Simulation summary

According to PBE, a (0001) slab of W4Cr (R-3m) (d_slab = 13.5 Å) has a vacuum work function of 4.17 eV.

According to LDA, a (110) slab of KHg2 (Imma) (d_slab = 6.5 Å) (remark: doubtful) has a vacuum work function of 3.07 eV.